Q: What does rev-vdW-DF2 give for Cl substituting for one Si atom at a depth of 0.6 Å in Si-terminated C54 TiSi2(111) (a < b < c setting, Cl relaxes off-site) (remark: this method missed its lab check on pure metals; the clean surface is partly reconstructed)?
A: The substitution energy (Cl taken from gaseous HCl minus ½ H2, Si returned to solid Si) is -0.79 eV and the segregation energy (from the like site 4.4 Å deep, negative if this site is favored) is -2.71 eV.

Task: estimate the RPBE//rev-vdW-DF2 result for HF(ads) on Ru(0001) (remark: the same calculation in rev-vdW-DF2 missed its lab check).
Answer: adsorption energy (negative if bound) 0.04 eV

Q: What does rev-vdW-DF2 give for Ge substituting for one Co atom at a depth of 0.9 Å in Co/Si-terminated CoSi(100) (off-site relaxation of Ge) (remark: this method missed its lab check on pure metals; the clean slab may be magnetic)?
A: The substitution energy (Ge taken from solid Ge, Co returned to ferromagnetic solid Co) is 0.66 eV.

Q: What does BEEF-vdW on rev-vdW-DF2 geometries give for an ordered monolayer of the carboxylic acid C13H23F3O2 (R-COOH → RCOO* + H*, R = 12,12,12-trifluorododecyl, H* on a surface anion) on unmodified HfO2(-111) in the monoclinic phase (packing density 2.29 molecules/nm², 1 per supercell) (remark: not checked against measurements)?
A: The reaction energy per molecule (from the uncoated surface and the gas, negative if favourable) is -2.88 eV.

Task: estimate the DD-PBE0 on HSE06 geometries result for interstitial Zr in diamond cubic Si [Fd-3m] (charge 0, spin 1, about C3v symmetry, nucleus: Zr with 10 Si at 2.48 to 2.83 Å, part of the defect and with the most spin) (remark: hardly checked against measurements for such a metal; the ground state is unsure; not fully relaxed; the orbital term is left out, and may be large; the isotropic part lacks core polarization).
Answer: axial ⁹¹Zr hyperfine coupling b (A∥ = a + 2b) 2.78 MHz

Q: What does r2SCAN meta-GGA give for the point defect Ni_Si in Si2N2O (disilicon dinitride oxide) [Cmc21] (ground-state configuration in each charge state) (remark: the supercell may bias an open shell's anisotropy; not checked against measurements)?
A: The slope of the formation energy with tensile biaxial strain in the (001) plane (charge -1, Fermi level at the valence band top) is -149 meV/% and the slope of the formation energy with tensile strain under uniaxial stress along [100] (charge -1, Fermi level at the valence band top) is -85 meV/%.

Q: What does RPBE give for diffusion of the Co self-interstitial along the Σ5 (310)[001] symmetric tilt grain boundary in fluorite CoSi2 (remark: not checked against measurements)?
A: The migration barrier (along [001]) is 2.04 eV, the migration barrier (along [1-30]) is 2.04 eV, the migration barrier in the easiest direction minus the bulk's is -0.29 eV and the migration barrier in the easiest direction minus the bulk's, plus the segregation energy is -0.56 eV.

Task: estimate the r2SCAN + Boltzmann transport with electron-phonon scattering result for BRh3Sc [Pm-3m] (remark: this method missed its lab check).
Answer: phonon-limited resistivity at 295 K 27.4 μΩ cm and electron mean free path at 295 K, as ρλ over the phonon-limited resistivity 4.51 nm

Q: What does HSE06 ΔSCF on r2SCAN geometries give for an In atom (with a share of the trapped electrons; neighbours O at 2.06, 2.24 and 2.29 Å; H at 2.13 Å; nearest metal In at 2.75 Å; 1.7 Å from the defect) at an O vacancy holding one H (charge -1; as H on metal; the missing O was bonded to 3 In; nearest metals In at 1.7 Å, In at 2.1 Å, In at 2.3 Å, Ga at 3.0 Å and Zn at 3.1 Å) in amorphous mixed oxide of indium, gallium and zinc in the atomic proportions 4:2:3 (remark: not checked against measurements; a learned potential made the glass; it may ionize in a larger cell; metals trap two of the electrons, and in HSE06 such forms are almost never as stable as charge +1; without the cell's charged background, about 0.2 eV higher per unit of positive charge)?
A: The core-level In 3d binding-energy shift (relative to its element's mean in the defect-free film) is -0.41 eV.

Task: estimate the transition-state theory with Eckart tunneling on PW6B95-D3(BJ)//ωB97X-D3(BJ) result for the formation of Cu(C2H5)ClI from CuCl and CH3CH2I by gas-phase oxidative addition (remark: the same calculation in ωB97M-V missed its lab check on rates; a lower saddle may exist; needs a change of spin, so may be far slower; may be far slower at low pressure; the pair may be trapped as a complex; a path in another spin may be far faster; backside and radical paths weren't searched).
Answer: log10 of the rate constant in cm³ molecule⁻¹ s⁻¹ (100 °C, triplet path, high-pressure limit) -36.4, log10 of the rate constant in cm³ molecule⁻¹ s⁻¹ (200 °C, triplet path, high-pressure limit) -31.3, log10 of the rate constant in cm³ molecule⁻¹ s⁻¹ (300 °C, triplet path, high-pressure limit) -28.0 and log10 of the rate constant in cm³ molecule⁻¹ s⁻¹ (400 °C, triplet path, high-pressure limit) -25.7

Q: What does r2SCAN meta-GGA give for a Zn atom (bonded to 4 O; 3.26 Å from the defect) at an O vacancy holding two H (charge +2; as one H on metal and a hydroxyl; the missing O was bonded to 1 In and 2 Ga; nearest metals Ga at 1.9 Å, Ga at 2.1 Å, In at 2.3 Å, Zn at 2.9 Å and Zn at 3.1 Å) in InGaZnO4 in the amorphous phase (remark: such values missed their lab check; a learned potential made the glass; includes a lasting rearrangement of the glass)?
A: The quadrupole coupling C_Q of ⁶⁷Zn is 23.3 MHz and the field-gradient asymmetry η is 0.67.

Task: estimate the r2SCAN+rVV10 result for Pca2₁ Hf0.5Zr0.5O2 with Lu on 3.12% and Ta on 3.12% of the cation sites (stress-free boundary conditions, one quasirandom Hf15Zr15LuTaO64 simulation cell, whole-cell polarization switching that swaps polar and spacer layers) (remark: this method missed its lab check; another path to the same state is lower; real films switch at far lower fields).
Answer: intrinsic coercive field from the path's steepest slope (forward) 15.4 MV/cm and intrinsic coercive field from the path's steepest slope (backward) 16.1 MV/cm

Q: What does r2SCAN+rVV10 give for the reaction N-H* + N-SiH2(NEt2)* → (N)2SiH2* + HNEt2 (later ligand exchange; following N-H* + SiH2(NEt2)2 → N-SiH2(NEt2)* + HNEt2; the grafted Si is bonded to one NH of the surface) on β-Si3N4(0001) with 6.0 NH2 and 6.0 NH per nm² (1.50 nm² cell) (remark: not checked against measurements)?
A: The reaction energy (to the separated products) is 0.69 eV, the reaction energy (to the adsorbed products, before desorption) is 0.30 eV and the desorption energy of the gaseous product is 0.39 eV.

Task: estimate the rev-vdW-DF2 on r2SCAN+rVV10 geometries result for one Y atom on free-standing monolayer 1H-MoSe2 with one Mo vacancy (remark: the same calculation in r2SCAN+rVV10 missed its lab check).
Answer: binding energy (at its deepest site, against the free atom, positive if bound) 9.66 eV, energy relative to the free atom (at the transition state for passing through) -5.70 eV, energy relative to an adatom on the pristine sheet (at its deepest site) -7.62 eV and energy relative to an adatom on the pristine sheet (at the transition state for passing through) -3.65 eV

Task: estimate the B3LYP-D4/C-PCM result for the first transition state in the aqueous cleavage of the Ge-H bond of GeH(GeH3)2-H (a cluster model of germanium) by OH⁻ (2 further explicit waters, etchant at 1 mol/L, associative path; at this point: Ge-O forms).
Answer: Ge-H distance (bond to the leaving group) 1.543 Å, magnitude of the imaginary frequency 62 cm-1, Ge-O distance (forming bond) 2.000 Å and angle between the forming bond and the bond to the leaving group 94 degrees

Q: What does r2SCAN-D4//ωB97X-D3(BJ) give for gaseous B(CH2SiMe3)Cl2 (name: dichloro(trimethylsilylmethyl)borane) (remark: not checked against measurements; the ion is at best metastable)?
A: The adiabatic electron affinity is 0.16 eV and the anion vertical detachment energy is 1.25 eV.